Q: What does r²SCAN+rVV10 give for Ba₂CuO₂Cl [R3̄m]?
A: The mass density is 4.56 g/cm3, the energy relative to the most stable decomposition products is -11 meV atom⁻¹ and the atomisation energy per atom is 4.98 eV atom⁻¹.

Task: estimate the DFT (r2SCAN) result for HeTi₆Si₁₂ [C222] (no spin).
Answer: mass density 3.97 g/cm3, atomisation energy per atom 4.66 eV atom⁻¹ and total density of states (TDOS) at EF 0.477 per eV per atom